At the r2SCAN level, the F_O–Ca_Hf complex in monoclinic hafnium dioxide (charge -1, on the O site with 3 Hf at 2.04 to 2.14 Å, atom: Hf with 6 O at 2.03 to 2.22 Å and 1 F at 2.09 Å, 2.1 Å from the defect) shows a Hf Bader charge q (ground state) of 2.65 e and a change in Hf Bader charge relative to the perfect crystal of 0.00 e.